Crystal & Symmetry & Method & Ratio of bulk modulus to shear modulus & P-wave velocity V_P [km/s] & Transverse speed of sound [km/s] & Average elastic wave velocity v_m [km/s] & T_D [K] & Minimal lattice thermal conductivity (k_min) [W/(m K)] \\
\hline
CoIn2Se4 & I-42m & r2SCAN+rVV10 & 1.96 & 3.44 & 1.89 & 2.11 & 210 & 0.45 \\